DFT results

(100) VNbO4 surface (I-4m2, no. 119), t_film = 7.7 Å by RPBE (remark: doubtful: it includes the strain energy of another functional's geometry) → γ_surf 0.44 J m⁻²